Q: What does rev-vdW-DF2 give for a Bi(Te) center (6-fold site) in Sb₂STe₂ [R3m] (25% Bi-doped, under +1.2% (0001) epitaxial strain)?
A: The a is 4.234 Å, the length of lattice vector c is 28.66 Å, the average distance from the dopant site to its 6 nearest neighbors is 3.206 Å and the volume change per atom is -0.191 %.

Task: estimate the DFT-HSE06 result for MgRb₂ClBr₃ [Immm].
Answer: a 5.038 Å, lattice parameter b 5.349 Å, length of lattice vector c 17.20 Å, calculated density 3.369 g/cm^3, average nearest-neighbor distance ⟨dNN⟩ 2.864 Å and shortest interatomic distance 2.519 Å

Q: What does DFT-r2SCAN give for Sn₈Cu₇Au [P2/m]?
A: The a is 5.082 Å, the lattice parameter b is 8.373 Å and the length of lattice vector c is 7.210 Å.

Task: estimate the DFT-r2SCAN result for a Pb(Sb) center in CaCsSbCl₆ [P312] (25% Pb doping).
Answer: a 7.084 Å, length of lattice vector c 7.672 Å, average distance from the dopant site to its 6 nearest neighbors 2.722 Å and volume change per atom 0.327 %

Q: What does DFT-HSE06 give for GaAl2PSb2 [Imm2]?
A: The a is 4.194 Å, the lattice parameter b is 12.57 Å, the length of lattice vector c is 5.921 Å, the calculated density is 4.236 g/cm^3, the average nearest-neighbor distance ⟨dNN⟩ is 2.475 Å and the shortest interatomic distance is 2.372 Å.

Q: What does DFT-r2SCAN give for Na substituting for In in corundum-type In2O3 [R-3c] (1 in 16)?
A: The a is 5.512 Å, the length of lattice vector c is 14.67 Å, the average distance from the dopant site to its 6 nearest neighbors is 2.359 Å and the volume change per atom is 0.880 %.

Task: estimate the DFT-HSE06 result for an Y(Sc) center (site 1 of 4) in ordered Sc₀.₈₇₅In₀.₁₂₅N [P4/mmm] (7.14% Y doping).
Answer: a 3.207 Å, length of lattice vector c 18.18 Å, average distance from the dopant site to its 6 nearest neighbors 2.316 Å and volume change per atom 1.896 %

Q: What does DFT-r2SCAN give for a N(C) center in AlRuZr₄C₂ [P6̄m2] (substituted fraction x = 1/8)?
A: The a is 3.270 Å, the length of lattice vector c is 14.14 Å, the average distance from the dopant site to its 6 nearest neighbors is 2.294 Å and the volume change per atom is -0.553 %.